Simulation summary

Formula, Case, Functional, Remark, Result
Ge (Fd-3m) with Mn on 1.56% of the Ge sites (6.8×10²⁰ cm⁻³), "periodic array of neutral dopants, at the undoped r2SCAN lattice, no spin-orbit coupling, conduction band edge taken at L", r²SCAN, not checked against measurements; its carriers are neither clearly free nor bound, "energy shift of the bottom of the conduction band on doping, with the cores of the host atoms lined up 0.087 eV; retained spectral weight at the conduction band minimum (CBM) 87 %; atom-projected weight of Mn at the conduction band edge EC 1.2 %; minority-minus-majority spin splitting of the conduction band minimum (CBM) -0.019 eV"
4H-SiC (P63mc) with Mg on 6.25% of the Si sites (3.0×10²¹ cm⁻³), "periodic array of neutral dopants, site beside 4 C (quasi-cubic), at the undoped r2SCAN lattice, site symmetry 3m, no spin-orbit coupling", TASK on r²SCAN geometries, "not checked against measurements; another form is close in energy, and other methods may prefer it", "energy shift of the bottom of the conduction band on doping, with the cores of the host atoms lined up 0.127 eV; retained spectral weight at the conduction band minimum (CBM) 96 %; atom-projected weight of Mg at the conduction band edge EC 0.9 %; minority-minus-majority spin splitting of the conduction band minimum (CBM) 0.015 eV"
"GaN:P (P63mc, [P] = 1.2×10²¹ cm⁻³, 2.78% of N sites)", "periodic array of neutral dopants, at the undoped r2SCAN lattice, no spin-orbit coupling", HSE06 on r²SCAN geometries, not checked against measurements, "energy shift of the bottom of the conduction band on doping, with the cores of the host atoms lined up 0.076 eV; retained spectral weight at the conduction band minimum (CBM) 96 %; atom-projected weight of P at the conduction band edge EC 1.0 %"
diamond (Fd-3m) with Ga on 0.781% of the C sites (1.4×10²¹ cm⁻³), "periodic array of neutral dopants, at the undoped r2SCAN lattice, no spin-orbit coupling", HSE06 on r²SCAN geometries, not checked against measurements; its carriers are neither clearly free nor bound, "energy shift of the bottom of the conduction band on doping, with the cores of the host atoms lined up 0.041 eV; retained spectral weight at the conduction band minimum (CBM) 97 %; atom-projected weight of Ga at the conduction band edge EC 1.7 %"